Calculated properties

With r2SCAN+rVV10 shifted to the HSE06 gap, we obtain for CsBa2YBr8 (P2/m) a RI (long-wavelength limit) of 1.79, a high-frequency dielectric constant ε∞ of 3.20, an index of refraction at 589 nm of 1.82, a birefringence Δn at long wavelengths of 0.032, a birefringence at 589 nm of 0.033 and an Abbe number of 32.
Calculations on Au3TaTe4 (P-43m) with HSE06 yield a theoretical energy band gap of 1.75 eV.
With r²SCAN, we obtain for RhRu2Ta (P4/mmm) a ħω_p of 6.91 eV, a root-mean-square Fermi velocity of 5.34 ×10⁵ m/s, a bulk resistivity × electron mean free path of 5.97 ×10⁻¹⁶ Ω m², a plasma frequency along the direction where it is lowest of 6.82 eV, an ωp,max of 6.96 eV and a ρλ product along the best axis of 5.85 ×10⁻¹⁶ Ω m².
Calculations on AgScZr (C2/m) with r²SCAN yield a 450 nm reflectance of 57 %, a 550 nm reflectance of 58 %, a 633 nm reflectance of 60 % and a 650 nm reflectance of 61 %.